Calculations on BaCo(PO4)2 (space group R-3) with r2SCAN+U yield a B_0 of 70 GPa.